r2SCAN meta-GGA run on amorphous In-Ga-Zn oxide (In:Ga:Zn = 2:2:1), O atom (bonded to 1 In, 2 Ga and 1 Zn; 3.23 Å from the defect) at interstitial H (charge -1; as H on metal; nearest metals In at 1.9 Å, In at 2.0 Å, In at 2.2 Å, Zn at 2.9 Å and Ga at 3.2 Å) (remark: such values missed their lab check; a learned potential made the glass; usually not the lowest form at this charge) finished: quadrupole coupling C_Q of ¹⁷O = -2.82 MHz, field-gradient asymmetry η = 0.86